The (101) surface plane of tetragonal Sc-Zr-Co compound ScZr₄Co₅ in P4/mmm (film thickness 9.2 Å) was studied in DFT-HSE06, where its magnetic moment equals 0.45 μB per atom.

Within SevenNet-0 (machine-learned potential), Os5Ru4As6 in R3 is found to have a formation energy of 0.13 eV per atom.

A Mn atom occupying an Al lattice site in A15 V₃Al (1/8 substitution) was studied in DFT-r2SCAN, where its lattice constant a equals 4.773 Å, its mean distance from the doped site to its 12 nearest neighbours equals 2.631 Å and its change in volume per atom equals -0.816 %.

Within r²SCAN+SOC, monoclinic Cs₃KAg₂SbAs in Pm is found to have a volume of 38.0 Å³ per atom.